Calculated properties

Task: estimate the DFT (r2SCAN) result for YSc2S3 (P-3m1).
Answer: formation energy -2.15 eV per atom

Task: estimate the DFT (r2SCAN) result for tetragonal CaPdSn<sub>3</sub> (I4mm) (no spin).
Answer: formation energy -0.49 eV per atom

Q: What does DFT (r2SCAN) give for MgSeO3 (Pnma)?
A: The formation energy is -1.75 eV per atom.
When MgSeO3 (phase not stated) is measured, the formation enthalpy is -899.75 kJ/mol (298 K).

Q: What does DFT (r2SCAN) give for Sc2SnTe (R-3m)?
A: The formation energy is -1.01 eV per atom.

Q: What does r²SCAN+rVV10 give for SnTe (Pnma)?
A: The formation energy is -0.28 eV per atom.
When SnTe (Fm-3m) is measured, the formation enthalpy is -14.5 kcal/mol (298 K).

Task: estimate the DFT (r2SCAN) result for orthorhombic ScCoAl (Amm2).
Answer: formation energy -0.44 eV per atom

Task: estimate the DFT (r2SCAN) result for Ba2ScSbO6 (Fm-3m).
Answer: formation energy -2.95 eV per atom

Q: What does hybrid DFT (HSE06) give for Zn2As2O7 (C2/c)?
A: The formation energy is -1.40 eV per atom.